DFT results

Task: estimate the r2SCAN+rVV10 result for Ag16Cd7RhGe8Te8Se24 [P1].
Answer: atomic volume 26.9 Å3/atom